- silicon (100)-(2×1) with a single hydrogen on each dimer atom, etch step (*Si)SiF3 + HCl(g) → *SiH + SiClF3(g) (HCl breaking the last Si-Si back bond; once the site has reacted with 2 HF), 1.18 nm^2 surface supercell: r²SCAN+rVV10 zero-point correction to the adsorption energy before reaction 0.03 eV